r²SCAN+U gives rhombohedral Bi2CoMnO6 in R3 an electron density-of-states effective mass of 0.88 m0, a DOS effective mass m_d* for holes of 10.90 m0, a smallest vertical gap to the next band up among states near the conduction band edge of 1.32 eV, a smallest principal value of the conduction-band effective mass tensor of 0.68 m0, a m*_e along the heaviest axis of 0.72 m0 and an absolute CBM offset between spin channels of 1.45 eV.